{"compound": "Rh", "space_group": "Fm-3m", "system": "free-standing 1.71 nm thick (100) film, 9 atomic layers, 300 K, current along [001]", "method": "RPBE on rescaled r2SCAN geometries", "remark": "not checked against measurements", "ballistic conductance per width (Fermi level shifted by -0.2 eV) [G₀/nm]": 41.6, "ballistic conductance per width (Fermi level shifted by -0.1 eV) [G₀/nm]": 39.7, "ballistic conductance per width (Fermi level shifted by +0.1 eV) [G₀/nm]": 42.7, "ballistic conductance per width (Fermi level shifted by +0.2 eV) [G₀/nm]": 41.6}
{"compound": "NiSi2", "space_group": "#225", "system": "isolated 1.79 nm thick (100) slab, 13-atomic-layer slab, Si termination on both surfaces, 300 K, current ∥ [001]", "method": "r²SCAN", "remark": "not checked against measurements", "ballistic conductance per width [G₀/nm]": 13.5, "ballistic conductance per cross-sectional area [×10¹⁵ S/m²]": 0.583, "ratio to the bulk's ballistic conductance per area": 1.12, "ratio to the bulk's conductivity (at the same constant relaxation time)": 1.11}
{"compound": "CoAl", "space_group": "#221", "system": "isolated 0.8 nm thick (110) slab, 4-atomic-layer slab, ordered H adsorption on the top side at a coverage of 8.9 × 10¹⁴ atoms/cm², conduction along [001] at 300 K", "method": "PBEsol", "remark": "not checked against measurements", "ballistic conductance per width [G₀/nm]": 7.37, "ballistic conductance per cross-sectional area [×10¹⁵ S/m²]": 0.715, "ratio to the bulk's ballistic conductance per area": 1.47, "ratio to the bulk's conductivity (at the same constant relaxation time)": 1.07, "ratio to the clean film's ballistic conductance (along the same crystal direction)": 0.775}
{"compound": "Al3Sc", "space_group": "#221", "system": "isolated 0.72 nm thick (110) slab, 5 atomic layers thick, Al-terminated top and bottom, top side covered with 4.2 ordered N adatoms per nm², current in the [1-10] direction at 300 K", "method": "r²SCAN", "remark": "not checked against measurements", "ballistic conductance per width (Fermi level shifted by -0.2 eV) [G₀/nm]": 3.06, "ballistic conductance per width (Fermi level shifted by -0.1 eV) [G₀/nm]": 3.64, "ballistic conductance per width (Fermi level shifted by +0.1 eV) [G₀/nm]": 3.57, "ballistic conductance per width (Fermi level shifted by +0.2 eV) [G₀/nm]": 3.27}
{"compound": "NiSi", "space_group": "Pnma", "system": "free-standing 0.84 nm thick (001) film, 12 atomic layers, both faces Si-terminated and cut 0.59 Å above the next Ni layer, with 5.9 N atoms/nm² adsorbed in an ordered layer on the top face, 300 K, current along [010]", "method": "RPBE on rescaled r2SCAN geometries", "remark": "not checked against measurements", "ballistic conductance per width [G₀/nm]": 7.01, "ballistic conductance per cross-sectional area [×10¹⁵ S/m²]": 0.640, "ratio to the bulk's ballistic conductance per area": 1.14, "ratio to the bulk's conductivity (at the same constant relaxation time)": 0.842}
{"compound": "Mo", "space_group": "#229", "system": "isolated 0.46 nm thick (111) slab, at 300 K, for charge transport in the [1-21] direction in a slab of 5 atomic planes", "method": "PBEsol + non-self-consistent spin-orbit coupling on rescaled r2SCAN geometries", "remark": "not checked against measurements; very sensitive to the Fermi level", "ballistic conductance per width (Fermi level shifted by -0.2 eV) [G₀/nm]": 4.27, "ballistic conductance per width (Fermi level shifted by -0.1 eV) [G₀/nm]": 4.97, "ballistic conductance per width (Fermi level shifted by +0.1 eV) [G₀/nm]": 0.935, "ballistic conductance per width (Fermi level shifted by +0.2 eV) [G₀/nm]": 1.21}
{"compound": "Cu", "space_group": "#225", "system": "isolated 1.07 nm thick (100) slab, 6-atomic-layer slab, ordered H adsorption on the top side at a coverage of 7.8 × 10¹⁴ atoms/cm², conduction along [001] at 300 K", "method": "r²SCAN", "remark": "not checked against measurements", "ballistic conductance per width (Fermi level shifted by -0.2 eV) [G₀/nm]": 8.49, "ballistic conductance per width (Fermi level shifted by -0.1 eV) [G₀/nm]": 9.11, "ballistic conductance per width (Fermi level shifted by +0.1 eV) [G₀/nm]": 10.6, "ballistic conductance per width (Fermi level shifted by +0.2 eV) [G₀/nm]": 10.5}
{"compound": "Ir", "space_group": "#225", "system": "isolated 4 nm thick (111) slab, at 300 K, for charge transport in the [1-21] direction in a slab of 18 atomic planes", "method": "RPBE on rescaled r2SCAN geometries", "remark": "not checked against measurements; a lower magnetic state may have been missed", "ballistic conductance per width (Fermi level shifted by -0.2 eV) [G₀/nm]": 86.4, "ballistic conductance per width (Fermi level shifted by -0.1 eV) [G₀/nm]": 86.4, "ballistic conductance per width (Fermi level shifted by +0.1 eV) [G₀/nm]": 84.8, "ballistic conductance per width (Fermi level shifted by +0.2 eV) [G₀/nm]": 86.1}
{"compound": "NiAl", "space_group": "#221", "system": "isolated 1.42 nm thick (110) slab, at 300 K, for charge transport in the [1-10] direction in a slab of 7 atomic planes", "method": "RPBE on rescaled r2SCAN geometries", "remark": "not checked against measurements", "ballistic conductance per width [G₀/nm]": 17.8, "ballistic conductance per cross-sectional area [×10¹⁵ S/m²]": 0.958, "ratio to the bulk's ballistic conductance per area": 0.961, "ratio to the bulk's conductivity (at the same constant relaxation time)": 0.825}
{"compound": "RuAl", "space_group": "#221", "system": "isolated 1.04 nm thick (100) slab, 7 atomic layers thick, Al-terminated top and bottom, top side covered with 5.6 ordered N adatoms per nm², current in the [011] direction at 300 K", "method": "RPBE on rescaled r2SCAN geometries", "remark": "not checked against measurements", "ballistic conductance per width (Fermi level shifted by -0.2 eV) [G₀/nm]": 10.4, "ballistic conductance per width (Fermi level shifted by -0.1 eV) [G₀/nm]": 8.77, "ballistic conductance per width (Fermi level shifted by +0.1 eV) [G₀/nm]": 6.82, "ballistic conductance per width (Fermi level shifted by +0.2 eV) [G₀/nm]": 6.49}
{"compound": "RhAl", "space_group": "#221", "system": "isolated 0.63 nm thick (110) slab, 3-atomic-layer slab, ordered N adsorption on the top side at a coverage of 8 × 10¹⁴ atoms/cm², conduction along [1-10] at 300 K", "method": "r²SCAN", "remark": "not checked against measurements; magnetic here, unlike the bulk, perhaps spuriously; functionals differ widely on its moments; the adsorbed layer is unstable against desorbing as molecules", "ballistic conductance per width (Fermi level shifted by -0.2 eV) [G₀/nm]": 4.87, "ballistic conductance per width (Fermi level shifted by -0.1 eV) [G₀/nm]": 4.35, "ballistic conductance per width (Fermi level shifted by +0.1 eV) [G₀/nm]": 3.81, "ballistic conductance per width (Fermi level shifted by +0.2 eV) [G₀/nm]": 3.39}
{"compound": "MoSi2", "space_group": "#139", "system": "isolated 1.81 nm thick (110) slab, 8-atomic-layer slab, ordered F adsorption on the top side at a coverage of 5.6 × 10¹⁴ atoms/cm², conduction along [1-1-1] at 300 K", "method": "RPBE on rescaled r2SCAN geometries", "remark": "not checked against measurements", "ballistic conductance per width [G₀/nm]": 5.97, "ballistic conductance per cross-sectional area [×10¹⁵ S/m²]": 0.253, "ratio to the bulk's ballistic conductance per area": 1.74, "ratio to the bulk's conductivity (at the same constant relaxation time)": 0.960, "ratio to the clean film's ballistic conductance (along the same crystal direction)": 0.871}